Computed values

Q: What does r²SCAN give for the (20-21) facet of CaCu5-type SrCu5?
A: The electron work function is 3.2 eV.